Computed values

According to BEEF-vdW, rhombohedral ordered CuS0.5Te0.5 (space group R3m) has a mean atomic volume of 22 A^3/atom.